Computed values

In the lab, LuVO4 (I41/amd) shows a band gap of 3.8 eV (single crystal). Calculations on zircon lutetium orthovanadate with HSE06 yield a computed minimum direct band gap of 4.48 eV and a computed SOC-corrected band gap of 4.48 eV.